With HSE03+SOC, we obtain for PbPt2Si2 in P63/mmc, no. 194 a volume of 18 Å3/atom.